Compound & Case & Functional & Remark & Energy barrier from the adsorbed state [eV] & E$_{TS}$ − E$_{separated}$ reactants [eV] & Barrier height for the reverse reaction [eV] & Overall barrier (largest rise from any state to a later one) [eV] \\
\hline
a-SiO$_2$ surface, F surface density 4.1 nm⁻² & etch step (*O)2SiF2 + Cl2(g) → (*O)SiClF2 + *OCl (Cl2 breaking the Si-O back bond), at a site where one Si atom starts bonded to F at 1.56, F at 1.58, O at 1.60, O at 1.61 Å, 1.45 nm² cell & ωB97M-V//r²SCAN+rVV10 & r2SCAN+rVV10 missed its lab check on barriers; a lower path may exist; one patch of a glass that a learned potential made; one site of one small amorphous model; the surface is metastable, as it has a lower form & 3.55 & 3.17 & 1.79 & 3.55 \\